{"formula": "CuPt-ordered InGaP2", "case": "pressurized to 1 GPa", "xc": "DFT (PBEsol)", "mean atomic volume [Å3/atom]": 22.4}